At the mBEEF level, orthorhombic AlCu₄Ga₅Sc₂ [No. 65] (remark: doubtful: it includes the strain energy of another functional's geometry) shows a formation enthalpy of -0.39 eV atom⁻¹. According to HISS, tetragonal Er₂Mg [No. 139] has a density of electronic states g(E) within roughly 0.2 eV on either side of the Fermi level of 0.757 states/eV per atom, a spin polarisation near the Fermi level of -24.01 % and a largest single-site spin moment (m_max) of 2.809 μB. At the DFT-r2SCAN level, Mo on the Ti site (16-fold site) in cubic Ni₂OTi₄ [No. 227] (1 in every 16 substituted) shows a density of electronic states g(E) within roughly 0.4 eV on either side of the Fermi level of 0.757 states/eV per atom, a spin polarisation near the Fermi level of 19.11 %, a net spin magnetisation per cell of 8.203 μB and a largest single-site spin moment (m_max) of 0.437 μB. According to PET-MAD-S 1.6 (machine-learned potential), MgTl2Cl4 [C2/m] has a G_Hill of 11.15 GPa, an E_VRH of 27.88 GPa, a Voigt-Reuss-Hill Poisson ratio ν_VRH of 0.250, an aggregate compressional wave velocity VP of 2.559 km/s, a polycrystalline shear wave velocity of 1.477 km/s and a θD from elastic constants of 163.4 K.